Compound; Space group; Case; Method; Remark; Result
the gas-phase ligand exchange NbI5 + AlH3 → NbHI4 + AlH2I; -; -; CCSD(T)//ωB97X-D3(BJ); not checked against measurements; ΔrH(298 K) -65.9 kJ/mol
monoclinic ZrO2; P21/c; In migration by the interstitial mechanism, path: the lowest for long-range travel within one plane, charge +1; PBEsol; not checked against measurements; activation barrier for hopping 2.04 eV
gaseous Zn2Cl4 in the saturated vapor over solid ZnCl2; -; layer structure, SG P42/nmc, 2 f.u./primitive cell; rev-vdW-DF2; "this method missed its lab check on differences between like compounds; melting and decomposition are ignored; this functional's sublimation energies depend on the pseudopotentials"; yi at T_sat(1 Torr) 0.0024
bare (110)-oriented molybdenum surface; -; ordered monolayer of the carboxylic acid C3H6O2 (R-COOH → RCOO* + ½ H2, R = ethyl), 1-molecule cell, 4.77 molecules/nm²; rev-vdW-DF2; not checked against measurements; substrate workfunction (WF) before SAM deposition 4.85 eV
gold; Fm-3m; Au-site Cu at the energy barrier top for 1/6[11-2] shear on (111); r2SCAN; not checked against measurements; "ΔE_seg (site adjacent to the fault plane, nearest position, negative = segregation favored) 0.049 eV; E_seg at the most stable site near the fault, negative for binding 0.001 eV; Δγ per 1% of sites (dilute random solution estimate) 0.2 mJ/m²"
Si-Si bond scission by HF(aq) in SiH(GeH3)(SiH3)-SiH3 (a molecular model of SiGe); -; with 3 extra explicit water molecules and 1 M etchant, via an associative route; B3LYP-D4/C-PCM; this method missed its lab check; ΔG(lower → upper point) at T = 25 °C using the barrier-determining pair from ωB97M-V 136.6 kJ/mol
tetragonal P42/nmc ZrO2 with Ga substituting 6.25% of the cation sites and charge-compensating vacancies on 1.56% of the O sites; -; in-plane lattice fixed to the polar phase's (001) plane at -3% biaxial strain, most stable orientation of this phase, one Zr30Ga2O63 special quasirandom structure; r2SCAN+rVV10; not checked against measurements; "pseudocubic short-axis length 4.899 Å; intermediate pseudocubic lattice parameter 5.103 Å; largest pseudocubic lattice parameter 5.243 Å"
single Ru atom adsorbed on a suspended 2H-MoS2 monolayer; -; -; rev-vdW-DF2; such values missed their lab check; "(0/+1) defect level above the top of the valence band 0.35 eV; (0/+1) defect level below the bottom of the conduction band 1.37 eV; defect level ε(+1/0) with respect to the vacuum level -5.81 eV; (-1/0) defect level above the top of the valence band 1.40 eV; (-1/0) defect level below the bottom of the conduction band 0.33 eV; defect level ε(0/-1) with respect to the vacuum level -4.76 eV"
monoclinic HfO2; P21/c; Sc on Hf's site, charge -1, no free-carrier scattering, 1e20 defects/cm³; HSE06 (partly with r2SCAN force constants) + T-matrix and Boltzmann transport; "the same calculation in r2SCAN missed its lab check on dopants that give free carriers; the host's anharmonic force constants fit less well than usual"; "average phonon-defect relaxation rate 1/τ at 1.5 THz, mass mismatch only 0.57 ns⁻¹; average phonon-defect relaxation rate 1/τ at 2 THz, mass mismatch only 1.8 ns⁻¹; average phonon-defect relaxation rate 1/τ at 3 THz, mass mismatch only 11 ns⁻¹; average phonon-defect relaxation rate 1/τ at 4 THz, mass mismatch only 35 ns⁻¹; average phonon-defect relaxation rate 1/τ at 6 THz, mass mismatch only 49 ns⁻¹; average phonon-defect relaxation rate 1/τ at 8 THz, mass mismatch only 25 ns⁻¹"
C; Fd-3m; O migration by the interstitial mechanism, path: the lowest for long-range travel, charge 0; r2SCAN; this method missed its lab check; "ΔP_min, lowest principal value of the transition-state elastic dipole tensor less the orientational average of the ground-state one (P > 0 for expansion) -18.1 eV; middle eigenvalue of ΔP = P_saddle − ⟨P_ground state⟩, with ⟨ ⟩ the average over orientations (positive for lattice expansion) -14.3 eV; largest principal value of the saddle-point elastic dipole tensor relative to the orientationally averaged ground-state dipole tensor (positive for lattice expansion) 32.3 eV"
LuPt2Si; Pnma; structure relaxed with r2SCAN, axes chosen so that a > b > c; HSE06 + Boltzmann transport with a constant mean free path; not checked against measurements; "transverse orbital magnetoresistance Δρ/ρ at Bλ = 100 T nm (averaged over three axes) 1.9 %; transverse orbital magnetoresistance Δρ/ρ at Bλ = 1000 T nm (averaged over three axes) 45 %; longitudinal Lorentz-force magnetoresistance Δρ/ρ0 (three-axis mean, B × mean free path = 100 T nm) 1.4 %; longitudinal Lorentz-force magnetoresistance Δρ/ρ0 (three-axis mean, B × mean free path = 1000 T nm) 35 %"
amorphous SiO2 with 4.1 OH per nm²; -; Al atom (bonded to C and 2 Cl, and to O of the surface) of intact adsorbed AlMeCl2, coverage 0.69 per nm²; PBEsol ΔSCF on r2SCAN+rVV10 geometries; "its lab check passed, but had no case like this; one small patch, and a learned potential made the glass; the surface is metastable, as it has a lower form; its calibration, in a metal, may not carry over"; Al 2p3/2 binding energy (referenced to the vacuum level of the adsorbate-free surface, calibrated to one measured line) 80.01 eV
amorphous In-Ga-Zn oxide (In:Ga:Zn = 4:2:3); -; "In atom (bonded to 6 O; to 5 O without the defect; 3.93 Å from the defect) at an O vacancy holding one H (charge -1; as H on metal; the missing O was bonded to 1 In, 1 Ga and 1 Zn; nearest metals Zn at 1.8 Å, In at 1.8 Å, In at 2.8 Å, In at 2.9 Å and Ga at 3.1 Å)"; HSE06 on r2SCAN geometries; "such values missed their lab check, which had only other elements; a learned potential made the glass; metals trap two of the electrons, and in HSE06 such forms are almost never as stable as charge +1"; ¹¹⁵In quadrupolar coupling constant C_Q -140 MHz
the reaction SiHF3* → SiF3* + H* on Rh(111); -; -; optB88-vdW//rev-vdW-DF2; "the same calculation in rev-vdW-DF2 missed its lab check; it probably has a faster way to split; no saddle was found on the path"; "peak energy of the proposed reaction pathway with respect to the adsorbed reactant 0.04 eV; E_max of the proposed path vs. gas-phase reactant -0.27 eV"
the aqueous equilibrium [Co(H2O)6]²⁺ + C2H3N ⇌ [Co(C2H3N)(H2O)5]²⁺ + H2O; -; ligand, in any protonation state: acetonitrile; r2SCAN-D4/SMD//B3LYP-D4 with no outer waters; "the same calculation in ωB97M-V/SMD missed its lab check; the method's mean absolute error on like measurements is 8.8 log units"; base-10 logarithm of the binding constant K at 25 °C 0.3
breakdown of CH2C(C)O already adsorbed on platinum (111) into CH2CO* and adsorbed C; -; -; harmonic transition-state theory on rev-vdW-DF2; this method missed its lab check on barriers; "log10 of the forward rate constant in s⁻¹ at 200 °C 6.1; log10 of the forward rate constant in s⁻¹ at 300 °C 7.3; log10 of the forward rate constant in s⁻¹ at 400 °C 8.1; log10 kb (s⁻¹ per site, unit coverages) at 300 °C 3.9"